Computed values

At the DFT-PBE level, EuIrCu (space group Imma) shows a formation energy from the elements of -0.37 eV/atom.

According to DFT-r2SCAN, Nd2AlO3N (space group I4mm) has a formation energy from the elements of -3.04 eV/atom.

At the r²SCAN+rVV10 level, PbU<sub>2</sub>O<sub>4</sub>Cl<sub>4</sub> (space group C2/m) shows a maximum local moment m<sub>max</sub> of 0.87 Bohr magnetons, a magnetic polarization J of 0.00 T and a min(E<sub>non</sub>-FM) − E<sub>FM</sub> of -13 meV per magnetic atom.

According to DFT-HSE06, BaSn2S4 (space group Ama2) has a theoretical band gap of 2.45 eV.

According to r²SCAN+rVV10, potassium tribromide (space group Pnma) has a net magnetization of 0.00 μB/atom.

According to DFT-r2SCAN, full-Heusler Rh<sub>2</sub>MnSb (space group Fm-3m) has a net magnetization of 1.38 μB/atom.

According to r²SCAN+rVV10, RbTaSe<sub>3</sub> (space group P6<sub>3</sub>mc) has an average volume per atom of 28.7 A^3/atom.

According to r²SCAN+rVV10, Cs<sub>2</sub>NbVBr<sub>6</sub> (space group P-3m1) has a maximum local moment m<sub>max</sub> of 2.41 Bohr magnetons, a magnetic polarization J of 0.00 T and a min(E<sub>non</sub>-FM) − E<sub>FM</sub> of -250 meV per magnetic atom.

According to r²SCAN+U fit to orders, BaNi<sub>2</sub>(PO<sub>4</sub>)<sub>2</sub> (space group R-3) (transition: Néel) has a Weiss constant from a fit to ordered spin states of -22 K, a magnon band width W<sub>mag</sub> (fit to spin configurations) of 6 meV and a magnon speed from a fit to the energies of magnetic configurations of 3.4 km s⁻¹.

At the G0W0 with the Bethe-Salpeter equation (from r²SCAN) level, yttrium oxybromide (space group R-3m) shows a lowest direct excitonic transition energy from G₀W₀ and the Bethe–Salpeter equation of 5.74 eV and a theoretical excitonic binding energy entering the optical bandgap of 0.74 eV.

At the r²SCAN+rVV10 level, SrMn<sub>4</sub>As<sub>2</sub>Te<sub>2</sub> (space group I4/mmm) shows a maximum local moment m<sub>max</sub> of 3.94 Bohr magnetons, a magnetic polarization J of 0.00 T and a min(E<sub>non</sub>-FM) − E<sub>FM</sub> of -437 meV per magnetic atom.

According to DFT-r2SCAN, AgCuF3 (space group I4/mcm) has a maximum local moment m<sub>max</sub> of 0.73 Bohr magnetons, a magnetic polarization J of 0.00 T and a min(E<sub>non</sub>-FM) − E<sub>FM</sub> of -49 meV per magnetic atom.

At the r²SCAN+rVV10 level, tetragonal KYBe4N4 (space group P4/mcc) shows a mass per unit volume of 3.39 g/cc, a formation energy with respect to competing phases of 102 meV per atom and a cohesive energy per atom of 5.16 eV/atom.

According to r²SCAN+rVV10, AgAuBr<sub>2</sub> (space group P-42m) has an average volume per atom of 27.0 A^3/atom.

According to DFT-r2SCAN, KAlTe<sub>2</sub> (space group I-4m2) has an average volume per atom of 33.2 A^3/atom.

At the r²SCAN+U level, CaMn<sub>2</sub>PtO<sub>6</sub> (space group Cmmm) shows a mass per unit volume of 6.72 g/cc and a N(E<sub>F</sub>) of 0.178 per eV per atom.

At the DFT-r2SCAN level, Li<sub>5</sub>Fe<sub>2</sub>N<sub>4</sub> (space group C2) shows an average volume per atom of 9.4 A^3/atom.

At the r²SCAN+U level, Fe2ClF5 (space group Imm2) shows a net magnetization of 0.00 μB/atom.

According to DFT-PBE, cadmium metagermanate (space group C2/c) has a mass per unit volume of 5.65 g/cc, a formation energy with respect to competing phases of 0 meV per atom and a cohesive energy per atom of 4.20 eV/atom. When it is measured, the density is 5.7 g/cm³ (diopside type, direct density measurement).

According to DFT-r2SCAN, BaNpO<sub>3</sub> (space group Pnma) has a mass per unit volume of 8.23 g/cc, a formation energy with respect to competing phases of -89 meV per atom and a cohesive energy per atom of 6.42 eV/atom.

At the HSEsol level, ordered Mg<sub>0.5</sub>Zn<sub>0.5</sub>S (space group R-3m) shows an average volume per atom of 16.6 A^3/atom.

At the DFT-r2SCAN level, LiNpO<sub>4</sub> (space group Cmmm) shows an average volume per atom of 12.1 A^3/atom.

At the r²SCAN+rVV10 level, RbCa<sub>2</sub>InI<sub>6</sub> (space group P2<sub>1</sub>/m) shows an average volume per atom of 40.0 A^3/atom.

At the DFT-r2SCAN level, nickel metasilicate (space group R-3) shows a net magnetization of 0.00 μB/atom.